Calculated properties

Compound, Space group, Case, Functional, Remark, Result
"thermal ALD of NiSi on Ni/Si-terminated NiSi(010) (axes b < a < c) from Ni(Me-amd)2, then Si2H6", -, "doses: 10 Pa for 2 s then 100 Pa for 10 s, with 5 s purges, Me-amd: N,N'-dimethylacetamidinate", a mean-field microkinetic model on optB88-vdW//rev-vdW-DF2 (worse than guessing on published processes), "this model missed its lab check; growth from the precursor alone may be false; the precursor already loosens a ligand as it lands; the model has no sink for the precursor's carbon, so any that stays limits growth; saturation is unsure, as dense layers rebuild the surface; self-limited growth, off the film's composition, with solid Si3N4 favoured; growth that counts as self-limited may still rise with the dose", net Ni GPC at 200 °C 5.6 atoms/nm²; net Si GPC at 200 °C 11 atoms/nm²
the reaction AlH(acac)* → Al(acac)* + H* on Al/Cu-terminated η2-CuAl(001) (axes b < c < a), -, acac: acetylacetonate, optB88-vdW//rev-vdW-DF2, this method puts whole depositions too far uphill, reaction energy at infinite separation of the adsorbed species 0.55 eV
amorphous Ga-Zn-O with Ga:Zn = 1:2, -, "Zn atom (bonded to 4 O; 3.54 Å from the defect) at an O vacancy (charge 0; the missing O was bonded to 1 Ga and 3 Zn; nearest metals Zn at 1.7 Å, Zn at 1.8 Å, Zn at 1.9 Å, Ga at 3.0 Å and Zn at 3.2 Å)", DFT-r2SCAN, such values missed their lab check; a learned potential made the glass; includes a lasting rearrangement of the glass, ⁶⁷Zn quadrupolar coupling constant C_Q -41.3 MHz; η (EFG) 0.69
a shorted capacitor of wurtzite Al0.67Sc0.33N (0001) between Ti-ended TiN(111) electrodes, -, "8 cation planes thick, ordered alloy with zigzag chains of the rarer cation, rock-salt TiN strained to fit the film, abrupt single-domain model, with 1/3 H added for each outermost cation at its top interface, polarized toward the top interface, planes counted from the interface that the polarization points away from", r2SCAN+rVV10, not checked against measurements; the electrode is strained by up to 5.6%, DOS(E_F) of cation plane 7 0.0037 per eV per cation; DOS(E_F) of cation plane 8 0.019 per eV per cation
initially adsorbate-free 4H-SiC(11-20) bearing 0.9 adsorbed HBr per nm², -, 1.07 nm² surface cell, HSE06//r2SCAN+rVV10, r2SCAN+rVV10 missed its lab check on level shifts, E_HOMO of the slab's top half (vs. vacuum level) -6.04 eV; LUMO level of the upper half of the slab relative to vacuum -4.47 eV
FeF3 bulk phase, R-3c, etch reaction FeF3(s) + 2 Hacac(g) → FeF(acac)2(g) + 2 HF(g), RPBE//r2SCAN+rVV10, only r2SCAN+rVV10 has a lab check's verdict, overall reaction energy per atom removed 0.67 eV
alpha-aluminum(III) oxide, R-3c, "defect pair of a chlorine-on-oxygen substitution and a lanthanum-on-aluminum substitution (Cl_{O}–La_{Al}), lowest formation energy configuration for each q", DFT-HSE06, not checked against measurements, "E_f(strained) − E_f(unstrained) for q = +1 at E_F = E_VBM, hydrostatic ΔV/V_0 = -1.5% 697 meV; E_f(strained) − E_f(unstrained) for q = +1 at E_F = E_VBM, hydrostatic ΔV/V_0 = +1.5% -680 meV; ΔE_form (-2% biaxial strain, (001) plane, q = +1, E_F at VBM) 1841 meV; ΔE_form (+2% biaxial strain, (001) plane, q = +1, E_F at VBM) -1514 meV; E_form(ε = -1%) − E_form(ε = 0), uniaxial σ ∥ [100], q = +1, E_F = E_V, lowest-energy orientation 300 meV; E_form(ε = +1%) − E_form(ε = 0), uniaxial σ ∥ [100], q = +1, E_F = E_V, lowest-energy orientation -287 meV"
Si3H8* dissociation to SiH3SiH2* and SiH3* on the Si-terminated NbSi2(10-12) surface at a precoverage of 5.2 I nm⁻², -, surface cell area 1.53 nm², harmonic transition-state theory on RPBE//rev-vdW-DF2, "the layer rearranges into a higher form than its reference, and a lower one may exist; an adsorbed state may be short-lived; DFT didn't follow the whole path", "common logarithm of the rate constant of the back reaction in s⁻¹ per site, at 300 °C and unit coverages -4.4"